dielectric-dependent PBE0 run on amorphous Ga0.6Ca0.4O1.11N0.12 on GaN (remark: a learned potential made the glass) finished: calculated insulator gap = 4.508 eV
dielectric-dependent PBE0 run on amorphous Ga0.9Y0.1O1.5 on monolayer WSe2 (remark: a learned potential made the glass; this method failed its lab check) finished: calculated insulator gap = 4.875 eV